First-principles data

* CaGe2O5 (space group P-1, triclinic), -1% biaxial strain in the (100) plane: rigid-ion Morse (force field) (remark: doubtful) total energy per atom referenced to zero strain 2.193 meV atom⁻¹, half-trace of the in-plane stress tensor (compression negative) -3.003 GPa
* Cd2Ru (space group P4/mmm, tetragonal): r²SCAN largest on-site spin moment 0.574 μ_B, isotropically averaged Drude plasma energy 4.813 eV, basal-plane Drude plasma energy ħω_p 4.915 eV, intraband plasma energy for polarisation parallel to the c axis 4.601 eV, orientationally averaged ρλ figure of merit 13.03 10⁻¹⁶ Ω m², ρλ perpendicular to the c-axis 13.19 10⁻¹⁶ Ω m²
* SrCaB4C4 (space group I422): PET-MAD-S 1.6 (machine-learned potential) volume per atom 11.3 Å3/atom
* Li2Na2O4Sn (space group C2/m, monoclinic), +1.5% uniaxial strain along [100]: PBEsol lowest optical phonon frequency at Γ (imaginary shown as negative) 145.3 cm⁻¹, average high-frequency dielectric constant 3.205, directionally averaged long-wavelength refractive index 1.790
* LaYSeTe (space group R3m): PET-MAD-S 1.6 (machine-learned potential) ΔHf -1.93 eV per atom
* Cd3HgTe6Zn2 (space group Cm, monoclinic): HSE06 a 19.82 angstrom, unit-cell edge length b 4.535 angstrom, c-axis lattice parameter 9.079 angstrom, crystallographic density Dx 5.996 g cm⁻³, mean NN distance 2.737 angstrom, lattice angle β of the conventional cell 103.2 degrees
* AlGaMgSSeTe2 (space group P1, triclinic), +1.5% biaxial strain in the (010) plane, other dimensions held: r²SCAN (remark: without LO-TO splitting) highest Γ-point phonon frequency 392 cm⁻¹
* AlLiPdTi (space group F-43m, cubic): PET-MAD-S 1.6+D3(BJ) (machine-learned potential) bulk modulus 119 GPa